1. Ti-Ir-Sn compound Ti<sub>3</sub>Ir<sub>2</sub>Sn<sub>3</sub> [P-62m]: r²SCAN unscreened plasma energy of the conduction electrons 3.26 eV, minimum unscreened plasma energy over polarizations 2.73 eV, energy of the lowest plasmon mode 15.80 eV, opaque-surface solar absorptance α<sub>sol</sub> 43 %, light transmittance τ<sub>v</sub> of a 10 nm layer 17 %, width of the hyperbolic region 0.00 eV
2. ordered Hf<sub>0.75</sub>Ti<sub>0.25</sub>O<sub>2</sub> [P-1]: r²SCAN B/G 2.18, compressional wave velocity 5.90 km/s, shear wave velocity 3.15 km/s, average acoustic velocity 3.52 km/s, T<sub>Debye</sub> 469 K, glass limit of κ<sub>lat</sub> 1.4 W m-1 K-1
3. CdWF<sub>6</sub> (cadmium tungsten fluoride) [C2/m]: r2SCAN+U+rVV10 nearest-neighbour W–F distance 1.94 Å, nearest-neighbour Cd–F distance 2.20 Å
4. Ba-Rh-Pd-In compound BaRhPdIn<sub>2</sub> [P4/nmm]: r²SCAN formation energy from the elements -0.59 eV/atom
5. kovdorskite (Mg<sub>2</sub>(PO<sub>4</sub>)(OH)·3H<sub>2</sub>O): r²SCAN 11 component of the elastic stiffness tensor in Voigt notation 105 GPa, 12 component of the elastic stiffness tensor in Voigt notation 48.2 GPa, 13 component of the elastic stiffness tensor in Voigt notation 34.1 GPa, 22 component of the elastic stiffness tensor in Voigt notation 77.6 GPa, 23 component of the elastic stiffness tensor in Voigt notation 38.1 GPa, 33 component of the elastic stiffness tensor in Voigt notation 88.7 GPa
6. FeB-type LaCu: r²SCAN ε<sub>2</sub> at 0.5 eV excluding the intraband (Drude) term 66, ε<sub>2</sub> at 0.75 eV excluding the intraband (Drude) term 55, ε<sub>2</sub> at 1 eV excluding the intraband (Drude) term 47, ε<sub>2</sub> at 1.25 eV excluding the intraband (Drude) term 43, ε<sub>2</sub> at 1.5 eV excluding the intraband (Drude) term 35, ε<sub>2</sub> at 2 eV excluding the intraband (Drude) term 16
7. Na<sub>2</sub>TlInSe<sub>4</sub> (sodium thallium indium selenide) [I-4]: r2SCAN+rVV10 nearest-neighbour In–Se distance 2.58 Å, nearest-neighbour Tl–Se distance 2.66 Å, nearest-neighbour Na–Se distance 2.87 Å
8. GdScO2 [R-3m]: r²SCAN bulk elastic modulus 120 GPa
9. NaGaH<sub>3</sub> (sodium gallium hydride) [P2<sub>1</sub>/c]: r2SCAN+SOC hole-band spin splitting 0.00 meV, valence-band spin-splitting constant 0.00 eV Å, SOC-induced conduction-band spin splitting 0.00 meV, spin-splitting coefficient α for conduction electrons 0.00 eV Å
10. SrZrCl<sub>6</sub> (strontium zirconium chloride) [R-3]: r2SCAN+rVV10 m<sub>e</sub>* (DOS) 8.0 mₑ, effective density of states in the conduction band at 300 K 5.6e+20 cm^-3, energy difference between the first and second conduction bands 0.01 eV, m<sub>h</sub>* 7.3 mₑ, hole DOS mass m<sub>dh</sub> 20 mₑ, effective density of states at the valence band edge at 300 K 2.3e+21 cm^-3
11. ordered Hf<sub>0.75</sub>Ti<sub>0.25</sub>V<sub>2</sub> [Cm]: r²SCAN logarithmic volume derivative of the magnetic moment 6.83, incompressibility K 114 GPa
12. Pb3TiO6 [Cmc21]: r²SCAN V<sub>zz</sub>(Ti) 4.42 ×10²¹ V/m², η<sub>Q</sub>(Ti) 0.04, Ti NQCC (absolute value) 26.4 MHz, maximum titanium nuclear quadrupole resonance (NQR) frequency 5.66 MHz
13. AcBrClF [R3m]: r2SCAN+rVV10 splitting of the top two valence bands 0.15 eV
14. ZnSeF [C2]: r²SCAN V<sub>zz</sub>(Zn) -2.68 ×10²¹ V/m², η<sub>Q</sub>(Zn) 0.71, Zn NQCC (absolute value) 7.91 MHz, maximum zinc nuclear quadrupole resonance (NQR) frequency 2.19 MHz, V<sub>zz</sub>(Se) 52.4 ×10²¹ V/m², η<sub>Q</sub>(Se) 0.13
15. Zr-Ag-Au compound Zr<sub>4</sub>Ag<sub>3</sub>Au [P4mm]: r²SCAN ε<sub>2</sub> at 3 eV excluding the intraband (Drude) term 13, ε<sub>2</sub> at 5 eV excluding the intraband (Drude) term 7.8
16. CuZn<sub>2</sub>SeO<sub>6</sub> [C2/c]: r²SCAN E_above_hull 74 meV per atom, cohesive energy of the solid 3.67 eV/atom, mass density 5.77 g/cc
17. Tb4ZrAl15 [R-3m]: r²SCAN (remark: metallic, and in good metals electrons carry most of the heat) carrier thermal conductivity at 300 K according to the Wiedemann–Franz law 33 W m-1 K-1, B/G 1.28, compressional wave velocity 5.93 km/s, shear wave velocity 3.67 km/s, average acoustic velocity 4.04 km/s, T<sub>Debye</sub> 453 K, glass limit of κ<sub>lat</sub> 1.0 W m-1 K-1
18. Sr-Ca-Au-In compound SrCaAu<sub>4</sub>In<sub>2</sub> [R-3m]: r²SCAN Ca NQCC (absolute value) 0.751 MHz, maximum calcium nuclear quadrupole resonance (NQR) frequency 0.161 MHz, V<sub>zz</sub>(In) 14.3 ×10²¹ V/m², η<sub>Q</sub>(In) 0.00, In NQCC (absolute value) 267 MHz, maximum indium nuclear quadrupole resonance (NQR) frequency 44.4 MHz
19. MgNb2S4 [Pnnm]: GW (G₀W₀@r2SCAN) calculated band gap E<sub>g</sub> 0.97 eV
20. Sr<sub>2</sub>AlH<sub>7</sub> (strontium aluminum hydride) [C2/c]: r²SCAN hole effective mass along the b axis 1.3 mₑ, hole effective mass along a direction 14° from [10−1] 1.4 mₑ, hole effective mass along a direction 17° from [101] 2.9 mₑ
21. Ni-Pd-Zn compound NiPd<sub>6</sub>Zn<sub>2</sub> [Fmmm]: r²SCAN 44 component of the elastic stiffness tensor in Voigt notation 87.8 GPa, 55 component of the elastic stiffness tensor in Voigt notation 60.2 GPa, 66 component of the elastic stiffness tensor in Voigt notation 92.1 GPa
22. FeZrF<sub>6</sub> (iron zirconium fluoride) [P-1]: r2SCAN+U shifted to the HSE06 gap n (λ = 589 nm, E at 51° to a) 1.49, refractive index n at 22° from [010] (λ = 589 nm) 1.51, index of refraction at 589 nm for light polarized 44° from the c-axis 1.51
23. ordered Sr<sub>2</sub>Ga<sub>0.5</sub>Al<sub>0.5</sub> [P4/mmm]: r²SCAN formation energy from the elements -0.21 eV/atom
24. C<sub>14</sub>H<sub>20</sub>O<sub>4</sub> [P-1]: r2SCAN+rVV10 nearest-neighbour H–O distance 0.98 Å, nearest-neighbour C–H distance 1.09 Å, nearest-neighbour C–O distance 1.22 Å, first-neighbor distance r(C–C) 1.52 Å
25. Ba-Mg-Au-In compound BaMgAu<sub>4</sub>In<sub>2</sub> [R-3m]: r²SCAN unscreened plasma frequency 5.43 eV, root-mean-square Fermi velocity 7.99 ×10⁵ m/s, ρ<sub>0</sub> × λ 14.6 ×10⁻¹⁶ Ω m², lowest free-carrier plasma energy 2.70 eV, largest principal plasma frequency 6.37 eV, product of resistivity and electron mean free path along the most favourable axis 11.1 ×10⁻¹⁶ Ω m²
26. Y<sub>4</sub>Si<sub>2</sub>C [C2/m]: r²SCAN V<sub>zz</sub>(Si) 1.78 ×10²¹ V/m², η<sub>Q</sub>(Si) 0.43, V<sub>zz</sub>(C) 0.78 ×10²¹ V/m², η<sub>Q</sub>(C) 0.92
27. GdAl3(BO3)4 [R32]: r²SCAN number of 5d electrons per gadolinium atom in filled states 1.1, occupied Gd 5d band center relative to the valence band maximum -3.13 eV, number of 4f electrons per gadolinium atom in filled states 7.1, occupied Gd 4f band center relative to the valence band maximum -2.61 eV, number of 3p electrons per aluminum atom in filled states 0.7, occupied Al 3p band center relative to the valence band maximum -4.51 eV
28. Zr5Ga3S [P63/mcm]: r²SCAN 400–700 nm absorption cross section per volume of a sphere in water in the small-particle limit 15 μm²/μm³, 700–1350 nm absorption cross section per volume of a sphere in water in the small-particle limit 4.8 μm²/μm³
29. Ag<sub>7</sub>Zr<sub>6</sub>F<sub>31</sub> (silver zirconium fluoride) [R-3]: r²SCAN bulk elastic modulus 89 GPa
30. YIr2Al9 [I41/amd]: r²SCAN Fermi-level density of states 0.35 per eV per atom
31. ScTiW2C3 [Cm]: r²SCAN mean atoms-in-molecules (AIM) basin volume for Sc 9.1 Å3, mean atoms-in-molecules (AIM) basin volume for Ti 8.8 Å3, mean atoms-in-molecules (AIM) basin volume for W 15.9 Å3, mean atoms-in-molecules (AIM) basin volume for C 11.5 Å3
32. NaTl<sub>3</sub>Th<sub>2</sub>Te<sub>6</sub> (sodium thallium thorium telluride) [C2/m]: r2SCAN+rVV10 average Na Bader charge 0.85 e, average Tl Bader charge 0.49 e, average Th Bader charge 2.03 e, average Te Bader charge -1.06 e